First-principles data

HSE06 predicts that a pair made of a Li interstitial and Ba at the Hf position (Li_i–Ba_Hf) in monoclinic hafnium dioxide has a metastable (0/-) charge transition level above the VBM of 1.34 eV and a metastable (0/-) charge transition level below the CBM of 4.35 eV.